Simulation summary

Compound; Space group; Case; Theory; Remark; Formation energy [eV/atom]
monoclinic Cd2MgO3; No. 8; -; r2SCAN; -; -1.73
rhombohedral Ga3B2As4Sb; No. 160; -; PBE; -; 0.08
ε-InSe; P-6m2; sheet, 1 layer; LDA; doubtful: it includes the strain energy of another functional's geometry; -0.43
orthorhombic NiCo2Si6; No. 71; -; SevenNet-l3i5 (machine-learned potential); -; -0.47